C₁₃H₂₀O₂ (Cc); r²SCAN + spin-orbit coupling; energy separation of the spin-split valence bands: 0.00 meV; CB spin splitting: 0.00 meV
Y₂Ga₃Al₃B₈O₂₄ (P1); r²SCAN + spin-orbit coupling; energy separation of the spin-split valence bands: 0.00 meV; CB spin splitting: 3 meV
MgCa₃Li₂Si₂N₆ (C2/m); r²SCAN + spin-orbit coupling; energy separation of the spin-split valence bands: 0.00 meV; valence-band spin-splitting strength α_v: 0.00 eV Å; CB spin splitting: 0.00 meV; spin-splitting parameter α of the conduction band: 0.00 eV Å
LaGaTiO5 (C2/c); r²SCAN + spin-orbit coupling; energy separation of the spin-split valence bands: 0.00 meV; valence-band spin-splitting strength α_v: 0.00 eV Å; CB spin splitting: 0.00 meV; spin-splitting parameter α of the conduction band: 0.00 eV Å
Pt2Sc2O7 (Fd-3m); r²SCAN + spin-orbit coupling; energy separation of the spin-split valence bands: 0.00 meV; valence-band spin-splitting strength α_v: 0.00 eV Å; CB spin splitting: 0.00 meV; spin-splitting parameter α of the conduction band: 0.00 eV Å
SnAg₃Cl₇ (Cm); r²SCAN + spin-orbit coupling; energy separation of the spin-split valence bands: 0.00 meV; CB spin splitting: 0.00 meV
ZrLi₂GeSe₄ (P2/m); r²SCAN + spin-orbit coupling; energy separation of the spin-split valence bands: 0.00 meV; valence-band spin-splitting strength α_v: 0.00 eV Å; CB spin splitting: 0.00 meV; spin-splitting parameter α of the conduction band: 0.00 eV Å
K3AuI2 (Immm); r²SCAN + spin-orbit coupling; energy separation of the spin-split valence bands: 0.00 meV; valence-band spin-splitting strength α_v: 0.00 eV Å; CB spin splitting: 0.00 meV; spin-splitting parameter α of the conduction band: 0.00 eV Å
C14H20O6 (P-1); r²SCAN + spin-orbit coupling; energy separation of the spin-split valence bands: 0.00 meV; valence-band spin-splitting strength α_v: 0.00 eV Å; CB spin splitting: 0.00 meV; spin-splitting parameter α of the conduction band: 0.00 eV Å
SnZrF₆ (Cmme); r²SCAN + spin-orbit coupling; energy separation of the spin-split valence bands: 0.00 meV; valence-band spin-splitting strength α_v: 0.00 eV Å; CB spin splitting: 0.00 meV; spin-splitting parameter α of the conduction band: 0.00 eV Å
AlNbO₄ (aluminium niobate) (C2/m); r²SCAN + spin-orbit coupling; energy separation of the spin-split valence bands: 0.00 meV; valence-band spin-splitting strength α_v: 0.00 eV Å; CB spin splitting: 0.00 meV; spin-splitting parameter α of the conduction band: 0.00 eV Å
C₁₃H₁₀Cl₅NO (P-1); r²SCAN + spin-orbit coupling; energy separation of the spin-split valence bands: 0.00 meV; valence-band spin-splitting strength α_v: 0.00 eV Å; CB spin splitting: 0.00 meV; spin-splitting parameter α of the conduction band: 0.00 eV Å
Na2BeGeSe4 (I-4); r²SCAN + spin-orbit coupling; energy separation of the spin-split valence bands: 10 meV; valence-band spin-splitting strength α_v: 0.17 eV Å; CB spin splitting: 0.00 meV; spin-splitting parameter α of the conduction band: 0.06 eV Å
Ca2CuZn2As3 (P63/mmc); r²SCAN + spin-orbit coupling; energy separation of the spin-split valence bands: 0.00 meV; valence-band spin-splitting strength α_v: 0.00 eV Å; CB spin splitting: 0.00 meV; spin-splitting parameter α of the conduction band: 0.00 eV Å
Cu₂RbBrCl₂ (P2₁/m); r²SCAN + spin-orbit coupling; energy separation of the spin-split valence bands: 0.00 meV; valence-band spin-splitting strength α_v: 0.00 eV Å; CB spin splitting: 0.00 meV; spin-splitting parameter α of the conduction band: 0.00 eV Å
C₃₄H₂₀ (C2); r²SCAN + spin-orbit coupling; energy separation of the spin-split valence bands: 0.00 meV; CB spin splitting: 0.00 meV